Sr2Zr3O8 [C2/m], holes in the valence band / HSE06 with spin–orbit coupling / thermopower S with 1e+18 carriers/cm³ at 900 K: 841 μV K⁻¹ / thermopower S with 1e+19 carriers/cm³ at 900 K: 643 μV K⁻¹ / thermopower S with 1e+20 carriers/cm³ at 900 K: 445 μV K⁻¹ / thermopower S with 1e+21 carriers/cm³ at 900 K: 251 μV K⁻¹
Bi(HSeO3)(SeO3) [Cc], electrons / r2SCAN with spin–orbit coupling / thermopower S with 1e+18 carriers/cm³ at 900 K: -715 μV K⁻¹ / thermopower S with 1e+19 carriers/cm³ at 900 K: -516 μV K⁻¹ / thermopower S with 1e+20 carriers/cm³ at 900 K: -318 μV K⁻¹ / thermopower S with 1e+21 carriers/cm³ at 900 K: -120 μV K⁻¹
Mg7SiN6 [Ibam], holes / HSE06 with spin–orbit coupling / thermopower S with 1e+18 carriers/cm³ at 900 K: 743 μV K⁻¹ / thermopower S with 1e+19 carriers/cm³ at 900 K: 545 μV K⁻¹ / thermopower S with 1e+20 carriers/cm³ at 900 K: 351 μV K⁻¹ / thermopower S with 1e+21 carriers/cm³ at 900 K: 180 μV K⁻¹
NaCl-type TbN, electrons in the conduction band / r2SCAN with spin–orbit coupling (remark: The undoped crystal's own electrons and holes change the coefficient by 10 μV/K or more up to 10¹⁹ per cm³ at 600 K and up to 10¹⁹ at 900 K, and the second set's often at heavier doping and lower temperature too. Those values hang on the gap, and on giving electrons and holes the same relaxation time. r2SCAN usually makes a gap too narrow. In the DFT code and without spin-orbit coupling, HSE06 gives these bands a gap of 0.79 eV) / thermopower S with 1e+18 carriers/cm³ at 900 K: -128 μV K⁻¹ / thermopower S with 1e+19 carriers/cm³ at 900 K: -193 μV K⁻¹ / thermopower S with 1e+20 carriers/cm³ at 900 K: -175 μV K⁻¹
WMoSe4 [Cmm2], holes in the valence band / r2SCAN with spin–orbit coupling (remark: The undoped crystal's own electrons and holes change the coefficient by 10 μV/K or more up to 10¹⁸ per cm³ at 900 K, and the second set's often at heavier doping and lower temperature too. Those values hang on the gap, and on giving electrons and holes the same relaxation time. r2SCAN usually makes a gap too narrow. HSE06 gives these bands a gap of 1.43 eV) / thermopower S with 1e+18 carriers/cm³ at 900 K: 577 μV K⁻¹ / thermopower S with 1e+19 carriers/cm³ at 900 K: 472 μV K⁻¹ / thermopower S with 1e+20 carriers/cm³ at 900 K: 282 μV K⁻¹ / thermopower S with 1e+21 carriers/cm³ at 900 K: 120 μV K⁻¹
HgCd3Te4 [P-43m], holes in the valence band / HSE06 with spin–orbit coupling / thermopower S with 1e+18 carriers/cm³ at 900 K: 554 μV K⁻¹ / thermopower S with 1e+19 carriers/cm³ at 900 K: 407 μV K⁻¹ / thermopower S with 1e+20 carriers/cm³ at 900 K: 219 μV K⁻¹ / thermopower S with 1e+21 carriers/cm³ at 900 K: 86 μV K⁻¹
SmNbO4 [C2/c], electrons / r2SCAN with spin–orbit coupling / thermopower S with 1e+18 carriers/cm³ at 900 K: -794 μV K⁻¹ / thermopower S with 1e+19 carriers/cm³ at 900 K: -596 μV K⁻¹ / thermopower S with 1e+20 carriers/cm³ at 900 K: -398 μV K⁻¹ / thermopower S with 1e+21 carriers/cm³ at 900 K: -205 μV K⁻¹
Ca5Ge2N6 [C2/c], holes / HSE06 with spin–orbit coupling / thermopower S with 1e+18 carriers/cm³ at 900 K: 746 μV K⁻¹ / thermopower S with 1e+19 carriers/cm³ at 900 K: 548 μV K⁻¹ / thermopower S with 1e+20 carriers/cm³ at 900 K: 351 μV K⁻¹ / thermopower S with 1e+21 carriers/cm³ at 900 K: 161 μV K⁻¹